Simulation summary

When Ba3Pd2Sn2 (space group #57) is calculated with r2SCAN, the occupation n_5p per Sn atom is 3.7 and the centre of gravity of the occupied Sn 5p states with respect to the Fermi energy is -1.56 eV.
We ran r²SCAN+rVV10 on BeI4Rb2 (space group #11) and found that its occupation n_4p per Rb atom is 6.0, its band center ε_4p − E_VBM of occupied Rb states is -9.93 eV, its occupation n_5p per I atom is 5.4 and its band center ε_5p − E_VBM of occupied I states is -1.18 eV.
We ran r2SCAN on Ag6Ba14Rh3 (space group #156) and found that its occupation n_5p per Ba atom is 6.0, its centre of gravity of the occupied Ba 5p states with respect to the Fermi energy is -14.36 eV, its occupation n_4d per Rh atom is 9.1, its centre of gravity of the occupied Rh 4d states with respect to the Fermi energy is -2.07 eV, its occupation n_4d per Ag atom is 9.9 and its centre of gravity of the occupied Ag 4d states with respect to the Fermi energy is -5.02 eV.
We ran r2SCAN on CuLa2Pt4Si3 (space group #115) and found that its occupation n_3d per Cu atom is 9.7, its centre of gravity of the occupied Cu 3d states with respect to the Fermi energy is -2.79 eV, its occupation n_3p per Si atom is 2.9 and its centre of gravity of the occupied Si 3p states with respect to the Fermi energy is -3.86 eV.
We ran r2SCAN on LuCr2Si2 (space group I4/mmm) and found that its occupation n_5d per Lu atom is 2.3, its centre of gravity of the occupied Lu 5d states with respect to the Fermi energy is -2.76 eV, its occupation n_4f per Lu atom is 14, its centre of gravity of the occupied Lu 4f states with respect to the Fermi energy is -4.69 eV, its occupation n_3d per Cr atom is 5.1 and its centre of gravity of the occupied Cr 3d states with respect to the Fermi energy is -2.06 eV.
We ran r2SCAN on Ag3La (space group #59) and found that its occupation n_5d per La atom is 2.3, its centre of gravity of the occupied La 5d states with respect to the Fermi energy is -2.11 eV, its occupation n_4f per La atom is 0.1, its centre of gravity of the occupied La 4f states with respect to the Fermi energy is -2.50 eV, its occupation n_4d per Ag atom is 9.8 and its centre of gravity of the occupied Ag 4d states with respect to the Fermi energy is -5.01 eV.
We ran r2SCAN on Bi2O5Rb4 (space group #8) and found that its occupation n_2p per O atom is 5.1 and its band center ε_2p − E_VBM of occupied O states is -1.22 eV.
When CaCuAl (space group Pnma) is calculated with r2SCAN, the occupation n_3d per Cu atom is 9.8, the centre of gravity of the occupied Cu 3d states with respect to the Fermi energy is -3.34 eV, the occupation n_3p per Al atom is 2.9 and the centre of gravity of the occupied Al 3p states with respect to the Fermi energy is -2.33 eV.
We ran r2SCAN on B2EuN2Rh2Y (space group #99) and found that its occupation n_4d per Rh atom is 8.2, its centre of gravity of the occupied Rh 4d states with respect to the Fermi energy is -2.90 eV, its occupation n_2p per B atom is 2.0, its centre of gravity of the occupied B 2p states with respect to the Fermi energy is -4.71 eV, its occupation n_2p per N atom is 4.0 and its centre of gravity of the occupied N 2p states with respect to the Fermi energy is -4.10 eV.
When Ce2GeIr4Si3 (space group #115) is calculated with r2SCAN, the occupation n_4s per Ge atom is 1.3, the centre of gravity of the occupied Ge 4s states with respect to the Fermi energy is -9.53 eV, the occupation n_4p per Ge atom is 2.7, the centre of gravity of the occupied Ge 4p states with respect to the Fermi energy is -4.02 eV, the occupation n_3p per Si atom is 2.7 and the centre of gravity of the occupied Si 3p states with respect to the Fermi energy is -4.11 eV.
When Cl2O4Sr (space group #68) is calculated with r²SCAN+rVV10, the occupation n_3p per Cl atom is 3.5, the band center ε_3p − E_VBM of occupied Cl states is -5.76 eV, the occupation n_2p per O atom is 4.7 and the band center ε_2p − E_VBM of occupied O states is -3.80 eV.
When LaY9Sc2 (space group P4/mmm) is calculated with r2SCAN, the occupation n_3d per Sc atom is 1.6 and the centre of gravity of the occupied Sc 3d states with respect to the Fermi energy is -0.85 eV.
When C14H18BrNO3S (space group P-1) is calculated with r²SCAN+rVV10, the occupation n_2p per N atom is 3.3, the band center ε_2p − E_VBM of occupied N states is -4.36 eV, the occupation n_3p per S atom is 1.6, the band center ε_3p − E_VBM of occupied S states is -7.00 eV, the occupation n_4p per Br atom is 5.1 and the band center ε_4p − E_VBM of occupied Br states is -1.74 eV.
When AgAu7Ga2 (space group #139) is calculated with r2SCAN, the occupation n_4p per Ga atom is 2.5 and the centre of gravity of the occupied Ga 4p states with respect to the Fermi energy is -4.15 eV.
When Sn3Ti2Zr3 (space group #193) is calculated with r2SCAN, the occupation n_4d per Zr atom is 3.1, the centre of gravity of the occupied Zr 4d states with respect to the Fermi energy is -1.74 eV, the occupation n_3d per Ti atom is 2.9, the centre of gravity of the occupied Ti 3d states with respect to the Fermi energy is -1.30 eV, the occupation n_5s per Sn atom is 1.3 and the centre of gravity of the occupied Sn 5s states with respect to the Fermi energy is -8.06 eV.
When Ca8Pd2Ga (space group Cm) is calculated with r2SCAN, the occupation n_4d per Pd atom is 9.7, the centre of gravity of the occupied Pd 4d states with respect to the Fermi energy is -3.01 eV, the occupation n_4s per Ga atom is 1.7, the centre of gravity of the occupied Ga 4s states with respect to the Fermi energy is -5.59 eV, the occupation n_4p per Ga atom is 3.6 and the centre of gravity of the occupied Ga 4p states with respect to the Fermi energy is -1.05 eV.